First-principles data

* Ge₃Si₁₁ (space group Cm), neutral Si on the Ge site (site 3 of 3), 28-atom host supercell: PBEsol mean outward displacement of first-shell atoms from the defect site -0.038 Å, maximum displacement of a host atom from its unrelaxed position 0.041 Å
* YSc4In3N8 (space group P2/m), Ca substituting for Sc (site 2 of 2), 1 in 12: HSE06 calculated largest energy gap near the Fermi level 2.215 eV, calculated energy gap between occupied and unoccupied states 0.000 eV